Calculated properties

[RPBE//rev-vdW-DF2] O* on Ru(0001) at an acac* precoverage of 1.9 nm⁻², 1.59 nm² cell, acac: acetylacetonate (remark: the same calculation in rev-vdW-DF2 missed its lab check on clean surfaces; the clean surface's cell may differ in width): change in adsorption energy relative to the clean surface (positive = weaker binding) = 0.28 eV
[optB88-vdW//rev-vdW-DF2] Mo(N(CH3)2)4 adsorbed on Mo(110) precovered with 1.7 N(CH3)2 per nm², 1.75 nm² cell (remark: the same calculation in rev-vdW-DF2 missed its lab check on clean surfaces; an adsorbed state may be short-lived): change in adsorption energy relative to the clean surface (positive = weaker binding) = 0.29 eV